Calculated properties

Calculations on SnTi₂N in P6₃/mmc, #194 with r²SCAN yield a volume of 14.5 Å³/atom.
Calculations on MgRb₃H₅ in Immm, #71 with r²SCAN yield a formation energy of -0.29 eV/atom.
With r²SCAN, we obtain for Pb₃O₂Se in Cm, #8 a volume of 27.6 Å³/atom.
Calculations on Lu₅Li₄Po₆Te₄ in P-3m1, #164 with r2SCAN+rVV10 yield a volume of 29.5 Å³/atom.
Calculations on GaAs doped to 10^19.08 cm⁻³ with beryllium, grown at 800 °C in 10^−1 bar of hydrogen with the anion chemical potential a fraction 0.37 of the way from the anion-poor to the anion-rich limit, and subsequently annealed at 475 °C with HSE (33% exact exchange) defect and phase energies in mass action yield a supersaturation of -0.256 eV.
With GGA-PBEsol, we obtain for Hf2N2Po in P-3m1 a formation energy of -1.39 eV/atom.
Calculations on the (001) surface of BaCdI4 in P4/nbm with r2SCAN+rVV10 yield a semilocal ionisation energy of 6.39 eV and a semilocal electron affinity of 3.30 eV.
With PBEsol, we obtain for HfO2: monoclinic HfO2 with 3 H added, in charge state +1, structure 9bb198 an energy from the start of -1.20 eV.
Calculations on CaTlI₃ in Cmcm, #63 with r2SCAN+rVV10 yield a density of 5.33 g/cm³ and a cohesive energy of 3.19 eV/atom.
Calculations on CdZn in R-3m (no spin) with r²SCAN yield a density of 8.02 g/cm³, a cohesive energy of 1.16 eV/atom and a states at Fermi level of 0.311 per eV per atom.
With RPBE, we obtain for the (001) surface of TiV2Ru5Ge2 in I4/mmm an adsorption energy of N by RPBE of -0.36 eV.
Calculations on V₂HfC in P4/nmm, #129 with r2SCAN+rVV10 yield a density of 9.04 g/cm³, an energy above competing phases of 59 meV/atom, a cohesive energy of 6.57 eV/atom and a states at Fermi level of 0.74 per eV per atom.
With r²SCAN, we obtain for PtU₂C₂ in I4/mmm, #139 a formation energy of -0.49 eV/atom.
Calculations on Hf₂P₃S in P4/nmm, #129 with r2SCAN+rVV10 yield a volume of 16.4 Å³/atom.
With HSE06, we obtain for Y2MgTe4 in Fd-3m a computed least direct gap of 1.30 eV.
With r2SCAN+rVV10, we obtain for YNaSi in Cmcm, #63 a density of 2.97 g/cm³, a cohesive energy of 3.84 eV/atom and a states at Fermi level of 0.443 per eV per atom.